First-principles data

crystal & space group & system & method & result & experiment \\
\hline
CaO2 & Pna21 & -1% biaxial strain in the (001) plane & HSE06+BSE & lowest direct exciton binding energy 2.549 eV; EX (lowest bright state) 5.115 eV; n(589 nm) with excitonic effects 1.869 & unstrained CaO2 (tetragonal, I4/mmm): refractive index 1.895 (at 589 nm) \\
tetragonal Ba4PTe2I & I4/mmm, tetragonal & - & PET-OMAD-S (machine-learned potential) & lowest Γ-point phonon frequency excluding acoustic modes (imaginary reported as negative) 29.98 1/cm & - \\
CaCdAg4S4 & C2/m & - & r2SCAN & conduction-band effective mass 0.10 m0 & - \\
C2F4 & P21/c & at 4 GPa & r2SCAN+rVV10 & computed minimum vertical band gap 5.722 eV & - \\